Calculated properties

We ran r2SCAN+rVV10 on Sc substituting for Al at the 180° domain wall on (10-10) in wurtzite AlN (IDB*-type zigzag wall, +4% biaxial c-plane strain, defect charge 0, wall area per defect 94 Å²) and found that its minimum Sc bond length at the lowest-energy domain-wall site is 2.08 Å, its Bader atomic charge of Sc in the minimum-energy configuration at the domain wall is 1.91 e, its distance from Sc to its nearest bonded neighbour in the preferred domain is 2.08 Å and its Bader charge on Sc in the energetically favoured domain is 1.91 e.